Q: What does DFT-PBEsol give for orthorhombic AlNi2TaTiSi3 [Pmm2]?
A: The polycrystalline transverse sound velocity is 3.462 km s⁻¹ and the Debye temperature from elastic constants is 484.7 K.

Q: What does DFT-r2SCAN give for the (100) surface plane of tetragonal ZnAgPO4 [I-4] (t_film = 5.1 Å)?
A: The specific surface energy is 0.63 J/m².

Q: What does HISS give for a neutral missing magnesium atom (site 2 of 2) in monoclinic GaSc3Mg2O8 [Cm] (supercell of 28 atoms)?
A: The theoretical largest eigenvalue gap in the neighborhood of the Fermi level is 2.677 eV, the theoretical electronic gap between occupied and empty levels is 2.096 eV, the M_tot per cell is 2 μ_B and the largest single-site spin moment (m_max) is 0.772 μ_B.

Q: What does vdW-DF give for the (100) surface of V4W5 [I4/mmm] (9.2 Å film)?
A: The DOS within ~0.2 eV of EF is 1.061 states/eV per atom, the near-EF spin polarization is 27.95 % and the largest single-site spin moment (m_max) is 1.580 μ_B.

Task: estimate the DFT-HSE06 result for orthorhombic SnIn2Cd2Sr8Si3 [Fmm2].
Answer: theoretical band gap Eg 0.00 eV

Q: What does r²SCAN+D3(BJ)-ATM give for the (010) surface plane of monoclinic Sc3NO3 [P2_1/m] (t_film = 4.7 Å)?
A: The specific surface energy is 2.13 J/m².

Q: What does DFT (LDA) give for the (110) surface plane of tetragonal AlCo2Ir [P4/mmm] (t_film = 5.5 Å) (remark: doubtful: it includes the strain energy of another functional's geometry)?
A: The specific surface energy is 3.39 J/m².

Task: estimate the MS-PBEl result for bismuth at the tin position in monoclinic SnSi2Ge3 [P2_1] (1/4 substitution) (remark: doubtful: it includes the strain energy of another functional's geometry).
Answer: energy of substitution 0.97 eV